When an O atom (bonded to 1 In and 2 Ga; to 3 Ga without the defect; 3.82 Å from the defect) at an O vacancy (charge +2; the missing O was bonded to 2 Ga; nearest metals Ga at 1.9 Å, Ga at 2.7 Å, Ga at 2.8 Å, In at 2.8 Å and Ga at 3.1 Å) in amorphous In-Ga oxide (In:Ga = 1:2) is calculated with r2SCAN (remark: such values missed their lab check; a learned potential made the glass), the C_Q(¹⁷O) is 3.67 MHz and the asymmetry parameter η of the electric field gradient tensor is 0.82.
We ran LAK on r2SCAN geometries on an O atom (bonded to 3 In and 1 Ga; 3.88 Å from the defect) at interstitial H (charge -1; as H on metal; nearest metals In at 1.8 Å, In at 1.9 Å, Ga at 2.8 Å, In at 3.1 Å and In at 3.4 Å) in a-In-Ga-O (cation ratio In:Ga = 3:1) (remark: such values missed their lab check; a learned potential made the glass; usually not the lowest form at this charge) and found that its C_Q(¹⁷O) is -2.26 MHz.
We ran LAK on r2SCAN geometries on an O atom (bonded to 2 In and 1 Ga; 3.25 Å from the defect) at an O vacancy (charge +2; the missing O was bonded to 1 In, 2 Ga and 1 Zn; nearest metals In at 2.1 Å, Zn at 2.3 Å, Ga at 2.4 Å, Ga at 2.4 Å and In at 2.8 Å) in a-In–Ga–Zn–O with cation ratio In:Ga:Zn = 1:3:2 (remark: such values missed their lab check; a learned potential made the glass) and found that its C_Q(¹⁷O) is 3.89 MHz.
We ran LAK on r2SCAN geometries on an O atom (bonded to 1 In, 1 Ga and 1 Zn; 2.65 Å from the defect) at interstitial H (charge +1; as a hydroxyl; nearest metals Ga at 2.5 Å, Zn at 2.6 Å, In at 3.0 Å, Zn at 3.0 Å and Zn at 3.1 Å) in a-In–Ga–Zn–O with cation ratio In:Ga:Zn = 1:3:6 (remark: such values missed their lab check; a learned potential made the glass) and found that its C_Q(¹⁷O) is 4.08 MHz.
When an O atom (neighbours In at 2.04 Å (which has 5 O), In at 2.12 Å (5 O), In at 2.27 Å (6 O), Zn at 2.35 Å (5 O); 2.58 Å from the defect) at an O vacancy (charge +2; the missing O was bonded to 3 In and 1 Zn; nearest metals Zn at 2.1 Å, In at 2.4 Å, In at 2.5 Å, In at 2.6 Å and In at 3.1 Å) in a-In-Zn-O (cation ratio In:Zn = 5:1) is calculated with LAK on r2SCAN geometries (remark: such values missed their lab check; a learned potential made the glass), the C_Q(¹⁷O) is -3.58 MHz and the asymmetry parameter η of the electric field gradient tensor is 0.66.
We ran r2SCAN with semicore states on an O atom (bonded to 3 In and 1 Ga at 1.94 to 2.50 Å) in amorphous In-Ga-Zn oxide (In:Ga:Zn = 3:2:1) (defect-free, quenched sample 5) (remark: such values missed their lab check; a learned potential made the glass) and found that its C_Q(¹⁷O) is 3.94 MHz.
When an O atom (bonded to 1 Ga and 3 Zn; 2.85 Å from the defect) at interstitial H (charge -1; as a hydroxyl; nearest metals Zn at 2.3 Å, Zn at 2.3 Å, Ga at 2.4 Å, Zn at 2.4 Å and Zn at 2.6 Å) in a-Ga-Zn-O (cation ratio Ga:Zn = 1:5) is calculated with r2SCAN (remark: such values missed their lab check; a learned potential made the glass; it may ionize in a larger cell; metals trap two of the electrons, and in HSE06 such forms are almost never as stable as charge +1), the C_Q(¹⁷O) is 2.84 MHz and the asymmetry parameter η of the electric field gradient tensor is 0.89.
We ran r2SCAN on an O atom (bonded to 3 In and 1 Ga; 3.72 Å from the defect) at an O vacancy (charge +2; the missing O was bonded to 3 In; nearest metals In at 2.3 Å, In at 2.6 Å, Ga at 2.9 Å, In at 3.3 Å and Ga at 3.4 Å) in a-In-Ga-O (cation ratio In:Ga = 2:1) (remark: such values missed their lab check; a learned potential made the glass; the sign means little, as η is near 1) and found that its C_Q(¹⁷O) is 3.15 MHz and its asymmetry parameter η of the electric field gradient tensor is 0.95.